crystal  case  method  remark  ΔEB(Ga 2p) with respect to the pristine-film Ga average [eV]
non-crystalline Ga2O3  Ga atom (neighbours O at 1.85, 1.86 and 1.94 Å; H at 1.49 Å; nearest metal Ga at 2.91 Å; 1.49 Å from the defect) at interstitial H (charge -1; as H on metal; nearest metals Ga at 1.5 Å, Ga at 2.5 Å, Ga at 2.8 Å, Ga at 3.2 Å and Ga at 3.4 Å)  r2SCAN ΔSCF  not checked against measurements; a learned potential made the glass; usually not the lowest form at this charge; without the cell's charged background, about 0.2 eV higher per unit of positive charge  -0.45
amorphous Ga-Zn oxide (Ga:Zn = 1:1)  Ga atom (with a share of the trapped electrons; neighbours O at 1.87, 1.88 and 2.03 Å; H at 1.99 Å; nearest metal Zn at 2.40 Å; 1.72 Å from the defect) at an O vacancy holding one H (charge -1; as H on metal; the missing O was bonded to 2 Ga and 1 Zn; nearest metals Ga at 1.7 Å, Ga at 2.0 Å, Zn at 2.2 Å, Ga at 3.6 Å and Ga at 3.6 Å)  HSE06 ΔSCF on r2SCAN geometries  not checked against measurements; a learned potential made the glass; metals trap two of the electrons; without the cell's charged background, about 0.2 eV higher per unit of positive charge  -0.58
amorphous Ga-Zn-O with Ga:Zn = 5:1  Ga atom (with a share of the trapped electrons; neighbours O at 1.87, 1.94, 1.95 and 2.03 Å; nearest metal Ga at 2.47 Å; 4.9 Å from the defect) at interstitial H (charge -1; as a hydroxyl; nearest metals Ga at 2.3 Å, Zn at 2.4 Å, Ga at 2.6 Å, Ga at 3.1 Å and Zn at 3.2 Å)  r2SCAN ΔSCF  not checked against measurements; a learned potential made the glass; metals trap two of the electrons; without the cell's charged background, about 0.2 eV higher per unit of positive charge  -0.98
In-Ga-Zn oxide (amorphous, 1:2:1 metal atomic ratio)  Ga atom (with a share of the trapped electrons; neighbours O at 1.91, 1.92 and 1.95 Å; nearest metal In at 2.67 Å; 1.71 Å from the defect) at an O vacancy with one H 3.5 Å away (charge -1; as H on metal; the missing O was bonded to 1 In and 2 Ga; the metals nearest to the vacant site are In at 1.5 Å, Ga at 1.7 Å, In at 2.6 Å, Ga at 2.9 Å and Ga at 3.2 Å)  LAK ΔSCF on r2SCAN geometries  not checked against measurements; a learned potential made the glass; metals trap two of the electrons, and in HSE06 such forms are almost never as stable as charge +1; without the cell's charged background, about 0.2 eV higher per unit of positive charge  -0.77